Simulation summary

CsRbAu2Te2Se4 (C2), +1% uniaxial strain along [100], other dimensions held / SCAN / calculated bandgap 1.3 eV